Calculated properties

According to HSE06, a (110) slab of Pd5Ni intermetallic (#123) (film 5.8 angstroms in thickness) has a density of states within about 0.2 eV of the Fermi energy of 0.296 states/eV per atom, a near-EF spin polarization of -33.20 % and a maximum local spin moment of 1.513 Bohr magnetons.
According to HSE06, a (100) slab of Fe3Pt2Ni intermetallic (#12) (film 12.8 angstroms in thickness) (remark: doubtful: it includes the strain energy of another functional's geometry) has a surface energy γ of 1.42 J/m².
According to PBEsol, a (100) slab of CuGaAl intermetallic (#129) (film 22.4 angstroms in thickness) has a surface energy γ of 1.31 J/m².
According to PBEsol+DMFT, a neutral Zr vacancy in ZrNi4P2 (P42/mnm) (28-atom cell) has a largest long-lived d-shell local moment in the paramagnetic state of 0.082 Bohr magnetons and a maximum instantaneous local moment of a d shell of 1.007 Bohr magnetons.
According to HSE06, Ti8Pb3SiN4 (#166) has a calculated VBM–CBM gap of 0.00 eV.
At the r2SCAN level, zinc substituting for gallium (6-fold site) in a sheet of gallium sulfide (Ga2S3) (substitution level 1/16) (remark: doubtful) shows an electron work function of 6.93 eV.
At the PBEsol level, La6As3TeSe2 (#2) shows a density of states within about 0.4 eV of the Fermi energy of 0.414 states/eV per atom.
At the LDA level, a free-standing 2D crystal of ordered W0.5Mo0.5SSe (#26) (2-layer-thick film) shows a hole conductivity effective mass (directional harmonic mean) of 1.246 m_0.
At the MGGAC level, rubidium molybdenum selenide (RbMo3Se3) (#176) shows a calculated VBM–CBM gap of 0.00 eV.
According to WC, the (11-20) surface of InB3N4 (P3m1) (6.9 Å film) has a conduction band minimum below the vacuum level of 4.45 eV.
At the vdW-DF3-opt1 level, a (110)-oriented ordered W0.5Mo0.5Ge2 surface (#123) (film 11.7 angstroms in thickness) shows an electron work function of 4.56 eV.
At the HSE06 level, barium silver oxide (Ba4Ag2O) (#11) shows a density of states within about 0.4 eV of the Fermi energy of 0.580 states/eV per atom.
At the HSE06 level, CoTeBr (#59) (remark: doubtful: it includes the strain energy of another functional's geometry) shows an enthalpy of formation of -0.37 eV atom⁻¹.
At the HSE06 level, a (11-20) slab of yttrium gallium nitride (YGaN2) (#156) (film 5.3 angstroms in thickness) shows a surface energy γ of 1.02 J/m².
According to r2SCAN+SOC, rhenium substituting for titanium in rock-salt TiC (#225) (3.7% Re substitution) has a density of states within about 0.4 eV of the Fermi energy of 0.192 states/eV per atom.
According to PBEsol+DMFT, Ta5Co (C2/m) has a calculated VBM–CBM gap of 0.00 eV.
According to BLYP, ordered Al0.5In0.5O (#107) has an incompressibility of 93 GPa.
At the MS0 level, a neutral In-on-As antisite in In4GaNAs4 (I-4) (30-atom cell, from the pure elements) (remark: doubtful: it includes the strain energy of another functional's geometry) shows an energy of formation of 2.30 eV.
At the r2SCAN level, iron cobalt gallium silicide (FeCoGaSi) (#216) shows a unit cell dimension a of 5.574 Å.
At the r2SCAN level, LaPdRh3Hg (R3m) shows an atomic volume of 18.1 A^3/atom.
According to HSE06, a (010) film of Sc3Ta2NbC6 (about 14 Å thick ({11-20} on the underlying hexagonal axes), with Hf for the outermost Sc) has an electron work function of 3.95 eV.
According to r2SCAN+rVV10, a neutral vacancy on the copper sublattice in CuGaSiO4 (#24) (relative to the pure elements, supercell of 28 atoms) (remark: doubtful: it includes the strain energy of another functional's geometry) has an energy of formation of -0.38 eV.
At the r2SCAN level, a neutral Ga vacancy (site 4 of 4) in Ga4Al3N7 (Cm) (28-atom cell, from the pure elements) shows an energy of formation of 7.42 eV.
At the r2SCAN level, ordered Ca2Pt4Al2.75Ga0.25Si (#44) shows a unit cell dimension a of 8.325 Å, a lattice constant b of 8.334 Å and a unit-cell parameter c of 20.96 Å.
At the HSE06 level, a (101) slab of TiZn intermetallic (#123) (film 13.5 angstroms in thickness) shows a density of states within about 0.2 eV of the Fermi energy of 0.786 states/eV per atom.
According to rev-vdW-DF2, aluminum substituting for magnesium (12-fold site) in Mg6ZnIn2 intermetallic (#189) (substitution level 1/18) has a density of states within about 0.4 eV of the Fermi energy of 0.361 states/eV per atom.
At the HSE12s level, a (010) slab of ScHfAu4 intermetallic (#12) (film 5.3 angstroms in thickness) shows an electron work function of 4.10 eV.
At the HSE06 level, yttrium substituting for lanthanum in CsLaSTe (#160) (substitution level 1/13) shows a calculated max. energy gap near EF of 2.297 eV and a calculated E_LUMO − E_HOMO of 2.297 eV.
According to HSE06, a neutral vacancy on the nickel sublattice (5-fold site) in strontium nickel antimonide (SrNi2Sb2) (#129) (relative to the pure elements, supercell of 30 atoms) (remark: doubtful: it includes the strain energy of another functional's geometry) has an energy of formation of 0.51 eV.
According to rMS-RPBEl, a (11-20) slab of lanthanum palladium silver germanide (La2PdAgGe2) (#187) (film 11.0 angstroms in thickness) has an electron work function of 3.61 eV.
At the r2SCAN level, Nb3IrPt2 intermetallic (#123) shows a density of states within about 0.2 eV of the Fermi energy of 0.632 states/eV per atom.
According to TM, vanadium substituting for platinum in fluorite-type PtAl2 (#225) (substitution level 1/8) has a ΔE_sub of 4.41 eV.